When Zr$_{2}$SnPt (space group Amm2) (3 + 3 superlattice) is calculated with PBEsol, the heat of formation is -0.77 eV/atom.
We ran PBEsol on HfLi$_{2}$AgAuHg (space group Pc) (2 + 2 superlattice) and found that its heat of formation is -0.21 eV/atom.
We ran PET-OMat-S (machine-learned potential) on In$_{2}$TeSe (space group R3m) and found that its heat of formation is -0.34 eV/atom.
When Ta$_{5}$VAu$_{2}$ (space group P$\bar{4}$m2) is calculated with PET-OMat-S (machine-learned potential), the heat of formation is -0.04 eV/atom.
We ran SevenNet-0 (machine-learned potential) on SrNiRuSiGe (space group Imm2) (3 + 3 superlattice) and found that its heat of formation is -0.61 eV/atom.
We ran r2SCAN on HfZrNb$_{2}$ (space group Cmm2) and found that its heat of formation is 0.10 eV/atom.
We ran r2SCAN+rVV10 on BaSrNi$_{2}$Zn$_{2}$Si$_{4}$ (space group C222) and found that its heat of formation is -0.38 eV/atom.
We ran r2SCAN on Pd2AlCu (space group Pmmm) (3 + 3 superlattice) and found that its heat of formation is -0.58 eV/atom.